Calculated properties

Formula	Symmetry	Functional	Enthalpy of formation [eV atom⁻¹]
monoclinic FeCu$_{47}$Sn$_{16}$	Cm	r2SCAN meta-GGA	0.04